crystal, case, method, remark, heat of reaction at 298 K (ΔH) [eV]
the reaction Rh(acac)(cod)(g) → Rh(s) + Hacac(g) + 4 C2H2(g) + 3/2 H2(g), "Hacac: acetylacetone (enol), acac: acetylacetonate, cod: 1,5-cyclooctadiene", ωB97M-V with measured sublimation enthalpies, this method missed its lab check, 8.32
the reaction Ir(cod)Cp(g) + 23/5 N2H4(g) → Ir(s) + 46/5 HCN(g) + 11/2 H2(g) + 19/5 CH4(g), "cod: 1,5-cyclooctadiene", ωB97M(2) with measured sublimation enthalpies, the same calculation in ωB97M-V missed its lab check, 3.84